DFT results

[r²SCAN] Ga₂O₃ in the amorphous phase, Ga atom (bonded to 4 O; 2.84 Å from the defect) at interstitial H (charge -1; as H on metal; nearest metals Ga at 1.5 Å, Ga at 2.5 Å, Ga at 2.8 Å, Ga at 3.0 Å and Ga at 3.2 Å) (remark: such values missed their lab check; a learned potential made the glass; usually not the lowest form at this charge; includes a lasting rearrangement of the glass): quadrupole coupling C_Q of ⁷¹Ga = 14.0 MHz, field-gradient asymmetry η = 0.23
[r2SCAN ΔSCF on r2SCAN+rVV10 geometries] bare 4H-SiC(112̄0), surface C atom (bonded to 3 Si, and to P of the adsorbate; level with the adsorbate-free surface's top heavy atom) beside reacted PH3 (split into PH2 (on C) and H (on Si)), at a coverage of 0.93/nm² (remark: its lab check passed, but had no case like this; other products may be lower): core-level C 1s binding energy (from the vacuum level of the adsorbate-free surface, calibrated to one measured line) = 289.14 eV, core-level C 1s binding-energy shift (relative to the substrate's own line) = 1.33 eV, initial-state part of the C 1s shift (relative to the substrate's own line) = 1.27 eV, final-state (screening) part of the C 1s shift (relative to the substrate's own line) = 0.06 eV
[HSE] AlN, (Si_Al–S_N) defect complex, charge +1, spin 1/2, about Cs symmetry, nucleus: Al with 4 N at 1.88 to 1.94 Å, 2.65 Å from the atom with the most spin, mean of 2 alike (remark: the isotropic part lacks core polarization): principal ²⁷Al hyperfine value (smallest in size) = -2.06 MHz, principal ²⁷Al hyperfine value (middle in size) = -18.2 MHz, principal ²⁷Al hyperfine value (largest in size) = -18.2 MHz
[detailed balance with unit sticking on rev-vdW-DF2] CH₃C(CH₃)NCHCH₂(ads) on Ni₂Al₃(101̄1) with Al termination (remark: this method missed its lab check on binding energies): log10 of the desorption rate constant in s⁻¹ (200 °C) = -9.9, log10 of the desorption rate constant in s⁻¹ (300 °C) = -4.7, log10 of the desorption rate constant in s⁻¹ (400 °C) = -1.0
[transition-state theory on r2SCAN+rVV10] InP(001) 2×2 surface under H coverage, reaction GaCl3(g) + H* → GaCl2* + HCl(g) (exchange with a surface group; the molecule's Cl atom bonds to the surface group's H atom, and the rest of the molecule stays on the surface) at a surface P atom, each dimer carrying one hydrogen atom, supercell area 1.39 nm² (remark: not checked against measurements; the products lie above the transition state; the saddle may be that of another motion): log10 of the rate of crossing the barrier in s⁻¹ (from the gas at 1 Torr, per free site, 550 °C) = 1.8, log10 of the rate of crossing the barrier in s⁻¹ (from the gas at 1 Torr, per free site, 700 °C) = 2.0, log10 of the rate constant of crossing the barrier in s⁻¹ (from the adsorbed state, 400 °C) = -0.7, log10 of the rate constant of crossing the barrier in s⁻¹ (from the adsorbed state, 550 °C) = 1.9, log10 of the rate constant of crossing the barrier in s⁻¹ (from the adsorbed state, 700 °C) = 3.7
[r²SCAN] amorphous indium gallium zinc oxide with an atomic ratio of In:Ga:Zn = 3:1:2, In atom (bonded to 6 O; 3.48 Å from the defect) at interstitial H (charge +1; as a hydroxyl; nearest metals Zn at 2.5 Å, In at 2.5 Å, In at 2.8 Å, In at 2.9 Å and Ga at 2.9 Å) (remark: not checked against measurements; a learned potential made the glass; without the cell's charged background, about 0.2 eV higher per unit of positive charge; with the core hole its sign may differ): initial-state In 1s binding-energy shift (relative to its element's mean in the defect-free film) = 0.09 eV, initial-state In 1s binding-energy shift (relative to the same atom without the defect) = -0.01 eV
[RPBE//rev-vdW-DF2] SiHCl₂ on MnP-type RhSi(011) (axes b < a < c), Si termination, precovered with 12.6 Si per nm², supercell area of 1.58 nm² (remark: the same calculation in rev-vdW-DF2 missed its lab check on clean surfaces; an adsorbed state may be short-lived; the search may have missed a lower arrangement of the layer): change in adsorption energy from the clean surface (positive if weaker) = 0.38 eV
[r2SCAN+rVV10 on rev-vdW-DF2 geometries] (0001) face of bare rhenium, ordered monolayer of the amine C6H7N (R-NH2 → RNH2*, R = phenyl), 4.36 molecules/nm², 2 per cell (remark: not checked against measurements): work function of the uncoated surface = 5.17 eV